DFT results

r2SCAN+SOC run on RuPtAgAl3 [Amm2, #38] finished: density of states within about 0.2 eV of the Fermi level = 0.461 states/eV per atom
WC run on zinc germanium nitride (ZnGeN2) [P63/mmc, #194] (remark: doubtful) finished: density of states within about 0.2 eV of the Fermi level = 0.253 states/eV per atom